DFT results

ScHf3Te8 in No. 12 was studied in r2SCAN+D3(BJ), where its E_form equals -1.02 eV atom⁻¹.
BaSr in Fd-3m was studied in PBEsol, where its density of states within about 0.2 eV of the Fermi energy equals 1.594 states/eV per atom and its Fermi velocity averaged over the Fermi surface equals 2.220 10⁵ m/s.